Simulation summary

formula	theory	remark	total-energy difference, adatom at the base of the step minus adatom on the terrace [eV]
a single Zr adatom at a B step (with a triangular microfacet) of Cu(111)	RPBE	the adatom is metastable, as it's lower once it enters or rearranges the surface	-1.001
single palladium adatom at an A-type step, with its square microfacet, on Au(111)	RPBE	-	-0.648
lone Co adatom on stepped Pd(111) at the B step (triangular microfacet)	RPBE	the adatom is metastable, as it's lower once it enters or rearranges the surface; the slab's magnetism may be an artefact	-0.702
single Co adatom at a close-packed step of fcc Co(100)	r²SCAN+rVV10	-	-0.616
single palladium adatom at an A-type step, with its square microfacet, on Re(0001)	GGA-PBEsol	-	-1.019